Simulation summary

At the B2GP-PLYP-D3(BJ)//ωB97X-D3(BJ) level, the gas-phase dissociation GeCl3(OEt) → GeCl2(OEt) + Cl (remark: not checked against measurements) shows a bond dissociation energy at 0 K of 3.87 eV. According to PBE0-D3(BJ), the gas-phase reaction Sn(tBu)(NMe2)3 + H2O → Sn(tBu)(NMe2)2(OH) + HNMe2 (remark: not checked against measurements; the reactants first form a complex; the barrier from the reactants' complex may be much higher) has an activation enthalpy at 298 K (one step, from separated reactants) of -9.4 kJ/mol and an activation entropy at 298 K and 1 bar (one step, from separated reactants) of -168 J/(mol K). According to r2SCAN+rVV10, a free-standing HfO2 slab (parent phase: antipolar orthorhombic Pbca, orientation: (001), cation layers: 6) (Miller indices referred to a 10.0 × 5.2 × 5.0 Å cell, 2 HF adsorbed per 52 Å² surface cell on each side) (remark: not checked against measurements) has a change from the bulk in the spacing between cation layers 1 and 2 (counted from the surface, mean of both faces) of -9.5 %, a change from the bulk in the spacing between cation layers 2 and 3 (counted from the surface, mean of both faces) of 2.4 % and a change from the bulk in the spacing between cation layers 3 and 4 (counted from the surface, mean of both faces) of 0.3 %. According to HSE06 + Boltzmann transport with a constant mean free path, orthorhombic ZrCoP [No. 62] (r2SCAN-relaxed structure, b < a < c) (remark: not checked against measurements; its Fermi surface is small, so slight doping could change this greatly) has a transverse orbital magnetoresistance Δρ/ρ (averaged over three axes, with field times mean free path at 100 T nm) of 4.0 %, a transverse orbital magnetoresistance Δρ/ρ (averaged over three axes, with field times mean free path at 1000 T nm) of 160 %, a longitudinal orbital magnetoresistance Δρ/ρ (averaged over three axes, with field times mean free path at 100 T nm) of 0.68 % and a longitudinal orbital magnetoresistance Δρ/ρ (averaged over three axes, with field times mean free path at 1000 T nm) of 12 %.